DFT results

Calculations on an O vacancy with added 2 F near the interface of La-doped HfO2/SiO2 on Si(001) (0.2 Å into amorphous HfO₂ from interface 2, the first SiO₂/HfO₂ interface) with r2SCAN (remark: one site in one model; includes a wider rearrangement of the stack; a lower structure may be missing; not checked against measurements) yield a binding energy (positive if bound) relative to 2 separate atoms of interstitial F 4.0 Å into the amorphous HfO2 (Fermi level at the VBM of Si) of 1.41 eV, a binding energy (positive if bound) relative to 2 separate atoms of interstitial F 4.0 Å into the amorphous HfO2 (Fermi level at mid-gap of Si) of 1.41 eV and a binding energy (positive if bound) relative to 2 separate atoms of interstitial F 4.0 Å into the amorphous HfO2 (Fermi level at the CBM of Si) of 1.41 eV.